## Cu(P(CH3)3) adsorbed on Al-terminated θ-CuAl2(001) precovered with 8.2 O per nm², lateral cell area: 1.83 nm²
rev-vdW-DF2 results
remark: the surface itself rearranges; the layer rearranges into a lower form than its reference; the layer has a lower arrangement that the search missed; the search may have missed a lower arrangement of the layer
sum of net atomic Bader charges over the adsorbate: -0.73 e
ΔWF on adsorption: -0.62 eV
highest-frequency harmonic mode of the adsorbate: 3038 cm⁻¹

## SiH2I2* → SiHI2* + H* on Si/Ti-terminated Ti5Si3(0001)
harmonic transition-state theory on RPBE//rev-vdW-DF2 results
remark: the program warned about an electronic state; the barrier may be too low, as DFT didn't follow the whole path; it probably has a faster way to split
log10 k_b (s⁻¹ per site, unit coverages) at 300 °C: -0.4
log10 of the probability of reaction per surface impingement from the gas at 300 °C: 0.0

## niobium disilicide (NbSi2) (space group P6_222), free-standing (0001) nanofilm (thickness 2.2 nm), 10-layer slab at 300 K, current in the [11-20] direction
r²SCAN results
remark: not checked against measurements
G_ball/W: 10.1 G₀/nm
ballistic Landauer conductance per cross-sectional area G/A: 0.356 ×10¹⁵ S/m²
ballistic G/A as a fraction of the bulk value: 0.994
relative conductivity σ/σ_bulk (constant-τ approximation, same τ for both): 0.675

## reconstructed OH-terminated amorphous InGaZnO4 surface with 6.9 HCl/nm² added, recoil ejection of ZnCl2 from the surface, single trajectory, recoil energy 2.843 eV, whole ZnCl2 group kicked along the outward surface normal, 2 Zn–Cl bonds to the surface, group's Zn atom 2.13 Å below the topmost atom, 1.16 nm² cell, 0 K
r2SCAN molecular dynamics results
remark: may be off, as the trajectory didn't conserve energy well; a learned potential made the glass
restoring force on ZnCl2 at 343.3 fs: 0.00 eV/Å

## 4H-carborundum, boron-beryllium pair (B_C–Be_Si), 4H polytype, charge -2, spin 1/2, on the hexagonal site of Si and the quasi-cubic site of C, about Cs symmetry, nucleus: C with 3 Si at 1.84 to 1.85 Å and 1 Be at 1.85 Å, 3.11 Å from the atom with the most spin, mean of 2 alike
HSE06 results
isotropic ¹³C hyperfine coupling constant: 14.2 MHz
¹³C anisotropic hyperfine parameter b (A∥ = a + 2b): 3.90 MHz
spin density integrated over the atom's Voronoi cell: 0.035 electrons
s contribution to the site's PAW-sphere spin magnetisation: 0.003 electrons
site-projected net spin of p character (PAW sphere): 0.018 electrons

## zinc-blende GaP (space group F-43m), Au on Ga's site
G0W0 from r2SCAN + r2SCAN relaxation energies results
remark: spin-orbit coupling matters here, and is left out; less sure for a partly filled d or f shell; not converged with the cell's size; not checked against measurements
(-/2-) double acceptor level above the valence band: 1.24 eV

## α-cristobalite SiO2(101) with 4.9 single silanols per nm², Si atom (in a molecule with no bond to the surface; bonded to 2 H and 2 N) of intact adsorbed SiH2(NMe2)2, coverage 0.61 per nm²
HSE06 ΔSCF on r2SCAN+rVV10 geometries results
remark: not checked against measurements
core-level Si 2p3/2 binding-energy shift (relative to Si bonded to 2 H and 2 N in gaseous SiH2(NMe2)2): 0.50 eV

## amorphous 1:3:6 indium-gallium-zinc oxide, O atom (bonded to 4 Zn; 3.10 Å from the defect) at an O vacancy holding one H (charge -1; as H on metal; the missing O was bonded to 2 Ga and 1 Zn; nearest metals Ga at 1.7 Å, Zn at 1.9 Å, Ga at 2.5 Å, Zn at 3.2 Å and Ga at 3.3 Å)
LAK on r2SCAN geometries results
remark: such values missed their lab check; a learned potential made the glass; it may ionize in a larger cell; metals trap two of the electrons, and in HSE06 such forms are almost never as stable as charge +1
¹⁷O quadrupolar coupling constant C_Q: 1.32 MHz

## monoclinic (P21/c) Hf0.75Zr0.25O2 with Ca on 6.25% of the cation sites and compensating vacancies on 3.12% of the O sites, stress-free, one quasi-random Hf23Zr7Ca2O62 cell
HSE06 results
remark: not checked against measurements
tr(ε_∞)/3: 4.21

## beta-gallia, titanium-vacancy pair (Ti_Ga–V_O), Ga site with 6 O neighbours at a mean 2.00 Å and O site with 3 Ga neighbours at a mean 1.87 Å, magnetic moment 1 μ_B at q = +2 and 0 μ_B at q = +1, metastable configuration at q = +2
HISS results
remark: one charge is never the lowest (negative U); the pair isn't bound at some charges; the host also self-traps holes; such values missed their lab check
emission FWHM at 0 K for hole capture in charge state +1: 0.54 eV

## a-Ga-Zn-O (cation ratio Ga:Zn = 1:2), O atom (bonded to 1 Ga and 3 Zn at 1.92 to 2.07 Å), pristine, quenched model 6
r²SCAN results
remark: such values missed their lab check; a learned potential made the glass
¹⁷O quadrupolar coupling constant C_Q: -2.15 MHz
EFG asymmetry parameter η: 0.48

## Cl-passivated 2×1 Ge(100) surface with each dimer atom capped by a single Cl, one impact of a neutral 25 eV Ar atom, perpendicular incidence, target point 0.1 Å from the highest Ge, line 0.70 Å from Cl lying 2.0 Å above the top and 0.10 Å from Ge lying at the top, substrate at 0 K, snapshot at the projectile's force maximum
RPBE on r2SCAN geometries results
remark: not checked against measurements; one trajectory, not a mean
relative potential energy (reference: substrate at rest, projectile far from the surface): 11.74 eV

## free-standing 2H-MoTe2 monolayer with an adsorbed Fe atom
dielectric-dependent range-separated hybrid r2SCAN results
remark: the same atoms are lower as another defect; such values missed their lab check
(+/0) donor level above the valence band: 1.02 eV
(+/0) donor level below the conduction band: 0.88 eV
charge-state transition energy E(+1/0) on the absolute vacuum scale: -4.37 eV

## monoclinic ZrO2 (space group P21/c), N on O's site next to Nb on Zr's site, charge +1, spin 1/2, on the O site with 3 Zr at a mean 2.09 Å, about C1 symmetry, nucleus: O with 1 Nb at 1.91 Å and 2 Zr at 2.18 to 2.26 Å, 2.66 Å from the atom with the most spin
r2SCAN on HSE06 geometries results
remark: this charge is never the stable one; the sign means little, as η is near 1
¹⁷O quadrupolar coupling constant C_Q: -1.40 MHz

## the aqueous cleavage of the Si-O bond of SiF3-OGa(OH)2(H2O) (a cluster model of a silicate of Ga) by H3PO4, 3 further explicit waters, etchant at 1 mol/L, associative path
LC-ωPBE-D3(BJ)/SMD//B3LYP-D4 results
remark: this method missed its lab check; in ωB97M-V/SMD it lies below a neighboring minimum, so is no barrier from that side; includes the metal's uptake of water; the metal may hold too few waters; forms with a further bridge, which can be much lower, were left out
relative Gibbs energy of TS4 (2 H transfers, 25 °C, separated reactants taken as zero): -17.6 kJ mol⁻¹

## amorphous 10:1:1 indium-gallium-zinc oxide, In atom (with a share of the trapped electrons; neighbours O at 2.16, 2.17, 2.25, 2.30 and 2.39 Å; nearest metal In at 2.89 Å; 4.62 Å from the defect) at interstitial H (charge -1; as a hydroxyl; nearest metals Ga at 2.5 Å, In at 2.7 Å, In at 2.9 Å, In at 2.9 Å and In at 2.9 Å)
HSE06 ΔSCF on r2SCAN geometries results
remark: not checked against measurements; a learned potential made the glass; metals trap two of the electrons, and in HSE06 such forms are almost never as stable as charge +1; without the cell's charged background, about 0.2 eV higher per unit of positive charge
ΔBE(In 3d) relative to the In mean in the defect-free film: -0.18 eV

## first reaction intermediate in the H3O⁺-assisted hydrolytic scission of the Si–N linkage of SiF3–N(CH3)SiH3 (modelling SiCN) in water, 3 further explicit waters, etchant at 1 mol/L, associative path; at this point: adduct
ωB97M-V/SMD//B3LYP-D4 results
Si-N Wiberg bond order (bond to the leaving group): 0.73
net atomic charge of the silicon centre from intrinsic atomic orbitals: 1.99 e
IAO charge on the leaving N: -1.02 e
Si-O Wiberg bond order (new bond): 0.35

## the gas-phase abstraction RhH(PF3)4 + H → Rh(PF3)4 + H2
transition-state theory with Eckart tunneling on r2SCAN-D4//ωB97X-D3(BJ) results
remark: not checked against measurements
log10 rate constant (cm3 molecule-1 s-1, 100 °C, high-P limit): -9.0
log10 rate constant (cm3 molecule-1 s-1, 200 °C, high-P limit): -9.2
log10 rate constant (cm3 molecule-1 s-1, 300 °C, high-P limit): -9.4
log10 rate constant (cm3 molecule-1 s-1, 400 °C, high-P limit): -9.5

## WO2Cl2 adsorbed on Si-terminated tetragonal WSi2(112) precovered with 12.9 O per nm², 1.24 nm² cell
RPBE//rev-vdW-DF2 results
remark: the same calculation in rev-vdW-DF2 missed its lab check on clean surfaces; the surface itself rearranges; an adsorbed state may be short-lived; it may split as it lands; may include a further rebuilding of the surface
ΔE_ads (negative for stable adsorption): -0.11 eV

## the aqueous cleavage of the Sc-N bond of Sc(OH)F(H2O)-NHSc(OH)2(H2O) (a cluster model of ScN) by H2O2 (keeping its O-O bond), 3 further explicit waters, etchant at 1 mol/L, a path on which the metal first binds the new group
ωB97M-V/SMD//B3LYP-D4 results
remark: this method missed its lab check; the change with temperature is unreliable; the metal has fewer neighbors than in many solids, so may react far more easily than its film; the metal may hold too few waters; ωB97M-V's barriers on metals are below measured ones; forms with a further bridge, which can be much lower, were left out
largest free energy barrier at 80 °C measured from the reactants or any preceding on- or off-pathway minimum: 55.9 kJ mol⁻¹
log₁₀(k_TST/s⁻¹) per bond (80 °C, [etchant] = 1 M): 4.6

## bare Mo(110), Zn atom (bonded to 2 C, and to 4 Mo of the surface) of intact adsorbed ZnMe2, coverage 0.89 per nm²
RPBE ΔSCF on r2SCAN+rVV10 geometries results
remark: not checked against measurements; at best metastable, as a reacted form is lower
core-level Zn 2p3/2 binding-energy shift (relative to Zn bonded to 2 C in gaseous ZnMe2, after adding the adsorbate-free surface's work function): -2.87 eV

## P vacancy near the HfO2/InP(001) (In-terminated) interface, 2.0 Å into the InP from interface 2, the lower cation-terminated (001) face of InP against HfO2, at a site bonded to 4 In
r²SCAN results
remark: one site in one model; the defect moves or rebonds away from this site; includes a wider rearrangement of the stack; not converged with the cell's size; the same calculation in HSE06 missed its lab check
effective correlation energy U_eff at charge state -2: -0.09 eV
effective correlation energy U_eff at charge state -3: 0.57 eV

## α-Al2O3(0001) with no adsorbates, reaction AlMe2* → AlMe* + Me* (further dissociation; following AlMe3 → AlMe2* + Me*; the grafted Al is bonded to three O of the surface), lateral cell area of 1.37 nm²
rev-vdW-DF2//r2SCAN+rVV10 results
remark: not checked against measurements; other bonds change too
activation energy for the back reaction: 0.39 eV

## bare Rh(111), band of the scissor of NH2 bonded to N and Rh (one mode per cell) at the reacting site after the step N2H4 → NHNH2* + H* (N2H4 dissociates at a bond to H), 1.0 nm² cell
GGA-PBEsol results
remark: such values missed their lab check in r2SCAN+rVV10; the product may have lower forms
harm. freq.: 1519 cm⁻¹